Simulation summary

Formula	Case	Method	Remark	log10 per-bond rate (s⁻¹, equilibrated with 1 bar of gas, 400 °C)	log10 per-bond rate (s⁻¹, equilibrated with 1 bar of gas, 900 °C)
amorphous Al3O3N	reaction Al-O + H2O → Al-OH + H-O of one molecule with one Al-O bond, at one 1.85 Å bond picked for a low transition state, with the attacked Al bonded to 4 O and 1 N, and the leaving O to 3 Al at angles of 132° and 139° to the bond	transition-state theory on r²SCAN+rVV10	not checked against measurements; a learned potential made the glass; other bonds change too; the search is unsure in glasses with a metal; rough, as the saddle's unstable mode wasn't resolved; a higher saddle may lie on the way; no tunnelling or back reaction	3.9	4.2